First-principles data

At the RPBE//rev-vdW-DF2 level, CH₃CH₂OH* → CH₃CH₂O* + H* on Ru(0001) precovered with 1.3 cod nm⁻² (1.59 nm² cell, cod: 1,5-cyclooctadiene) (remark: it binds differently on the clean surface; the clean surface's cell may differ in width) shows an energy of the transition state less that on the clean surface, both relative to the gas of 0.06 eV.